Computed values

Crystal; Space group; Case; Theory; Remark; Result
Cs2ScCoBr6; P-3m1, No. 164; (10-10) facet, 19.7 Å film; GGA-PBEsol; -; largest local magnetic moment (spin contribution) 1.856 Bohr magnetons
monoclinic lanthanum oxyorthosilicate; -; point defect Hf_La (7-fold site), 1 in 8; r²SCAN; doubtful: the result may have an error that comes from the set-up or the analysis; largest local magnetic moment (spin contribution) 0.093 Bohr magnetons
RaMnTeO6; P312, No. 149; -; revTPSS; -; largest local magnetic moment (spin contribution) 2.738 Bohr magnetons
CrBr2 (chromium(II) bromide); P4_2/mnm, No. 136; (001) facet, 3.7 Å film; r2SCAN+SOC; -; "largest local magnetic moment (spin contribution) 3.826 Bohr magnetons; largest absolute orbital contribution to an atom's magnetic moment 0.003 Bohr magnetons"